## Sr₄CaCr₂O₆S₂ in P-4m2
r2SCAN results
n-type DOS effective mass: 3.3 m_e
CB effective density of states at room temperature: 1.5e+20 cm⁻³
separation between the lowest conduction band and the next one of the same spin: 0.01 eV
effective mass (holes): 4.0 m_e
hole density-of-states effective mass: 6.1 m_e
valence band effective density of states Nv at room temperature: 3.7e+20 cm⁻³

## NiRh2B in Pnma
r2SCAN results
electronic density of states at the Fermi level N(EF): 0.63 per eV per atom

## C₁₂H₂₄MgO₂ in P-1
r2SCAN+rVV10 shifted to the HSE06 gap results
refractive index in the long-wavelength limit: 1.62
ε∞: 2.64
refractive index at 589 nm: 1.64
Δn (long-wavelength limit): 0.037
birefringence at a wavelength of 589 nm: 0.041
νd: 48

## YNiRh2Ga4 in R-3m
r2SCAN results
V/N: 16.0 A^3/atom